First-principles data

orthorhombic neodymium gold arsenide NdAuAs2 (space group Cmme, #67), element: Au by r2SCAN, with a core hole → site-averaged gold 4f7/2 XPS binding energy calculated with a core hole 83.92 eV, range of Au 4f7/2 core-level binding energies across sites 0.00 eV
hexagonal Cs-Au compound CsAu4 (space group P-6m2, #187), element: Au by r2SCAN, with a core hole → site-averaged gold 4f7/2 XPS binding energy calculated with a core hole 83.90 eV, range of Au 4f7/2 core-level binding energies across sites 0.06 eV